Computed values

## D022 VAl3 (I4/mmm)
DFT (r2SCAN) results
average DOS within approximately ±0.2 eV of the Fermi level: 0.209 states/eV per atom
mean Fermi velocity ⟨v_F⟩: 2.051 10⁵ m/s